Computed values

C₂H₁₀N₂O₆P₂Zn₂ [P2₁/c]
functional: r2SCAN+rVV10
occupation n_2p per C atom: 2.9
VBM-referenced center of mass of the occupied C 2p partial DOS: -4.42 eV
occupation n_3p per P atom: 1.4
VBM-referenced center of mass of the occupied P 3p partial DOS: -5.32 eV
occupation n_2p per O atom: 5.2
VBM-referenced center of mass of the occupied O 2p partial DOS: -2.75 eV

Sr3Pd2Cu3 [Cmcm]
functional: r2SCAN meta-GGA
occupation n_4d per Pd atom: 9.7
normalized first moment of the occupied Pd 4d projected density of states about EF: -2.82 eV
occupation n_3d per Cu atom: 9.9
normalized first moment of the occupied Cu 3d projected density of states about EF: -2.63 eV

Ca5Sn2Sb [I4/mcm]
functional: r2SCAN meta-GGA
occupation n_5s per Sn atom: 1.6
VBM-referenced center of mass of the occupied Sn 5s partial DOS: -7.15 eV
occupation n_5p per Sn atom: 4.1
VBM-referenced center of mass of the occupied Sn 5p partial DOS: -1.66 eV
occupation n_5s per Sb atom: 1.8
VBM-referenced center of mass of the occupied Sb 5s partial DOS: -9.14 eV

TiV3Al2C2 [P3m1]
functional: r2SCAN meta-GGA
occupation n_3d per Ti atom: 2.9
normalized first moment of the occupied Ti 3d projected density of states about EF: -2.47 eV
occupation n_3d per V atom: 3.9
normalized first moment of the occupied V 3d projected density of states about EF: -2.54 eV
occupation n_3p per Al atom: 2.3
normalized first moment of the occupied Al 3p projected density of states about EF: -3.25 eV

EuZnGe [P6₃/mmc]
functional: r2SCAN meta-GGA
occupation n_5d per Eu atom: 1.7
normalized first moment of the occupied Eu 5d projected density of states about EF: -2.96 eV
occupation n_4f per Eu atom: 6.8
normalized first moment of the occupied Eu 4f projected density of states about EF: -0.32 eV
occupation n_3d per Zn atom: 9.9
normalized first moment of the occupied Zn 3d projected density of states about EF: -7.56 eV

CsV(SO₄)₂ [P3̄]
functional: r2SCAN+U
occupation n_2p per O atom: 4.9
VBM-referenced center of mass of the occupied O 2p partial DOS: -4.22 eV

YRuRh₂C [P4/mmm]
functional: r2SCAN meta-GGA
occupation n_2p per C atom: 3.1
normalized first moment of the occupied C 2p projected density of states about EF: -5.57 eV

La₃Mg₂Pd₂Si₄ [Immm]
functional: r2SCAN meta-GGA
occupation n_5d per La atom: 2.1
normalized first moment of the occupied La 5d projected density of states about EF: -2.39 eV
occupation n_4f per La atom: 0.2
normalized first moment of the occupied La 4f projected density of states about EF: -1.64 eV
occupation n_4d per Pd atom: 9.2
normalized first moment of the occupied Pd 4d projected density of states about EF: -3.51 eV

NbCo₉Al₂ [P4/mmm]
functional: r2SCAN meta-GGA
occupation n_4d per Nb atom: 4.4
normalized first moment of the occupied Nb 4d projected density of states about EF: -3.30 eV
occupation n_3d per Co atom: 7.8
normalized first moment of the occupied Co 3d projected density of states about EF: -2.87 eV
occupation n_3p per Al atom: 2.7
normalized first moment of the occupied Al 3p projected density of states about EF: -4.25 eV

Mg14GaSn [Amm2]
functional: r2SCAN meta-GGA
occupation n_4s per Ga atom: 1.7
normalized first moment of the occupied Ga 4s projected density of states about EF: -5.73 eV
occupation n_4p per Ga atom: 3.1
normalized first moment of the occupied Ga 4p projected density of states about EF: -2.78 eV
occupation n_5s per Sn atom: 1.8
normalized first moment of the occupied Sn 5s projected density of states about EF: -7.40 eV

CaAgSn2S4 [P2/m]
functional: r2SCAN meta-GGA
occupation n_4d per Ag atom: 9.8
normalized first moment of the occupied Ag 4d projected density of states about EF: -3.78 eV
occupation n_5s per Sn atom: 1.8
normalized first moment of the occupied Sn 5s projected density of states about EF: -5.78 eV
occupation n_5p per Sn atom: 1.7
occupation n_3p per S atom: 4.9

CoNiP₆ [C2/m]
functional: r2SCAN meta-GGA
occupation n_3d per Co atom: 7.9
normalized first moment of the occupied Co 3d projected density of states about EF: -3.01 eV
occupation n_3d per Ni atom: 8.7
normalized first moment of the occupied Ni 3d projected density of states about EF: -3.64 eV
occupation n_3p per P atom: 3.4
normalized first moment of the occupied P 3p projected density of states about EF: -5.09 eV

YCuBN [P4/nmm]
functional: r2SCAN meta-GGA
occupation n_2p per N atom: 4.1
normalized first moment of the occupied N 2p projected density of states about EF: -4.99 eV

Ba₅Ag₆ [Cmmm]
functional: r2SCAN meta-GGA
occupation n_5p per Ba atom: 6.0
normalized first moment of the occupied Ba 5p projected density of states about EF: -14.42 eV
occupation n_4d per Ag atom: 9.9
normalized first moment of the occupied Ag 4d projected density of states about EF: -4.92 eV

Y2CoAl [P4/mmm]
functional: r2SCAN meta-GGA
occupation n_4d per Y atom: 2.2
normalized first moment of the occupied Y 4d projected density of states about EF: -1.82 eV
occupation n_3d per Co atom: 7.8
normalized first moment of the occupied Co 3d projected density of states about EF: -1.96 eV
occupation n_3p per Al atom: 2.3
normalized first moment of the occupied Al 3p projected density of states about EF: -1.88 eV

PbBiSbO6 [P-31c]
functional: r2SCAN meta-GGA
occupation n_6p per Bi atom: 1.2
VBM-referenced center of mass of the occupied Bi 6p partial DOS: -4.03 eV
occupation n_5s per Sb atom: 0.7
VBM-referenced center of mass of the occupied Sb 5s partial DOS: -8.28 eV
occupation n_5p per Sb atom: 1.1
VBM-referenced center of mass of the occupied Sb 5p partial DOS: -4.86 eV

Sr₃Mn₂Sn₇ [Cmmm]
functional: r2SCAN meta-GGA
occupation n_3d per Mn atom: 5.6
normalized first moment of the occupied Mn 3d projected density of states about EF: -3.25 eV
occupation n_5s per Sn atom: 1.6
normalized first moment of the occupied Sn 5s projected density of states about EF: -7.25 eV
occupation n_5p per Sn atom: 3.1
normalized first moment of the occupied Sn 5p projected density of states about EF: -2.45 eV

Rb₈ZrMo₆O₂₄ [C2/m]
functional: r2SCAN meta-GGA
occupation n_4p per Rb atom: 6.0
VBM-referenced center of mass of the occupied Rb 4p partial DOS: -8.18 eV
occupation n_4d per Zr atom: 1.7
VBM-referenced center of mass of the occupied Zr 4d partial DOS: -3.09 eV
occupation n_4d per Mo atom: 3.5
VBM-referenced center of mass of the occupied Mo 4d partial DOS: -3.20 eV

CoNi₂InC [P4/mmm]
functional: r2SCAN meta-GGA
occupation n_3d per Co atom: 7.8
normalized first moment of the occupied Co 3d projected density of states about EF: -2.38 eV
occupation n_3d per Ni atom: 8.8
normalized first moment of the occupied Ni 3d projected density of states about EF: -2.31 eV
occupation n_5s per In atom: 1.2
normalized first moment of the occupied In 5s projected density of states about EF: -7.17 eV

AgBiCoF₆ [P3̄1c]
functional: r2SCAN+U
occupation n_4d per Ag atom: 10
VBM-referenced center of mass of the occupied Ag 4d partial DOS: -0.74 eV
occupation n_6s per Bi atom: 1.9
VBM-referenced center of mass of the occupied Bi 6s partial DOS: -8.62 eV
occupation n_6p per Bi atom: 0.9
VBM-referenced center of mass of the occupied Bi 6p partial DOS: -5.37 eV

TlInUCl₆ [P3̄1c]
functional: r2SCAN+U
occupation n_6s per Tl atom: 2.0
VBM-referenced center of mass of the occupied Tl 6s partial DOS: -4.04 eV
occupation n_6p per Tl atom: 0.6
occupation n_5s per In atom: 2.0
VBM-referenced center of mass of the occupied In 5s partial DOS: -2.05 eV
occupation n_5p per In atom: 0.7

Bi2Sn2Te2S3 [P-3m1]
functional: r2SCAN+rVV10
occupation n_5s per Te atom: 1.9
VBM-referenced center of mass of the occupied Te 5s partial DOS: -11.07 eV
occupation n_5p per Te atom: 4.3
VBM-referenced center of mass of the occupied Te 5p partial DOS: -2.64 eV
occupation n_3p per S atom: 4.6
VBM-referenced center of mass of the occupied S 3p partial DOS: -3.33 eV

Sr3GaGe3 [C2/m]
functional: r2SCAN meta-GGA
occupation n_4s per Ga atom: 1.2
normalized first moment of the occupied Ga 4s projected density of states about EF: -6.82 eV
occupation n_4p per Ga atom: 2.3
normalized first moment of the occupied Ga 4p projected density of states about EF: -3.62 eV
occupation n_4s per Ge atom: 1.6
normalized first moment of the occupied Ge 4s projected density of states about EF: -8.35 eV

C₁₄H₁₆MnN₂O₆ [P2₁/c]
functional: r2SCAN+rVV10
occupation n_2p per N atom: 3.3
VBM-referenced center of mass of the occupied N 2p partial DOS: -5.32 eV
occupation n_1s per H atom: 0.6
VBM-referenced center of mass of the occupied H 1s partial DOS: -6.92 eV
occupation n_3d per Mn atom: 5.2
VBM-referenced center of mass of the occupied Mn 3d partial DOS: -1.76 eV